1. triclinic Ca1 O4 Sb1 [P-1, #2]: DFT (r2SCAN) (remark: doubtful) hole effective mass (harmonic mean over directions) 6.707 mₑ
2. monoclinic Cd3 Se2 Te3 Zn2 [Cm, #8]: DFT (r2SCAN) hole effective mass (harmonic mean over directions) 0.231 mₑ, Hill-averaged shear modulus GH 18.21 GPa, VRH Young's modulus 48.48 GPa, alloy formation enthalpy from the Cm parent compounds Cd3Zn2Se5 and Cd3Zn2Te5 15.86 meV per atom, Poisson's ratio (Voigt–Reuss–Hill average) 0.331, longitudinal wave speed cL in a polycrystal 3.579 km s⁻¹
3. monoclinic Ag1 Ca1 Cl1 Te1 [C2/m, #12]: rev-vdW-DF2 hole effective mass (harmonic mean over directions) 0.508 mₑ
4. hexagonal Mg1 Pb1 S1 Se1 [P-6m2, #187]: DFT (r2SCAN) hole effective mass (harmonic mean over directions) 0.345 mₑ